Formula & Symmetry & Functional & Result \\
\hline
trigonal Cd$_2$TeCl$_2$ & P-3m1, #164 & LDA (VWN) & DOS near E$_F$ (about ±0.2 eV) 0.094 states/eV per atom \\
tetragonal Cu$_3$CoMg$_4$ & P4/mmm, #123 & HSE06 & DOS near E$_F$ (about ±0.2 eV) 0.277 states/eV per atom; spin polarization around the Fermi energy -15.82 %; maximum site-projected spin moment 1.931 μ_B \\